First-principles data

Ca3AsPO8 (R3m)
functional: PBE+D3(BJ)
remark: doubtful: the cell and its end members may not have kept one structure
energy relative to the composition-weighted average of Ca3P2O8 and Ca3As2O8 in their R-3m forms: 11.63 meV/atom